crystal; space group; case; functional; remark; energy relative to the Pm-3m structure [meV/atom]
PbHfO3; Pnma; -; DFT-r2SCAN; doubtful: it includes the strain energy of another functional's geometry; -36.05
CaSnO3; R3m; -; rigid-ion Morse (force field); -; -0.18
SrTiO3; P4mm; -; DFT-r2SCAN; doubtful: it includes the strain energy of another functional's geometry; -0.05
PbTiO3; R3m; -; rev-vdW-DF2; -; -11.02
trigonal S; P3_221, trigonal; -; DFT (LDA); doubtful: it includes the strain energy of another functional's geometry; -290.9
hexagonal YAlO3; P6_3/mmc, hexagonal; -; DFT-PBE; -; -76.29
orthorhombic PbZrO3; Amm2, orthorhombic; -; DFT-r2SCAN; -; -47.93
CsPbBr3; Amm2; -; DFT-PBE; -; -15.79
orthorhombic Sn; Imma, orthorhombic; -; DFT (LDA); doubtful: it includes the strain energy of another functional's geometry; -56.90
orthorhombic KNbO3; Amm2, orthorhombic; started as Pm; DFT-r2SCAN; doubtful: it includes the strain energy of another functional's geometry; -14.31
cubic ReO3; -; started as Im-3; MACE-MPA-0 (machine-learned potential); -; 0.00
cubic BaSnO3; Pm-3m; started as R3m; rigid-ion Morse (force field); -; 0.00
orthorhombic Si; Cmcm, orthorhombic; -; rev-vdW-DF2; -; -0.86
rhombohedral BaTiO3; -; -; PBEsol+U; doubtful; 0.02
hexagonal RbCdBr3; P6_3/mmc, hexagonal; -; rSCAN; -; -18.76
rhombohedral Sb; R-3m, rhombohedral; started as P21/m; MACE-MPA-0 (machine-learned potential); doubtful: it includes the strain energy of another functional's geometry; -0.11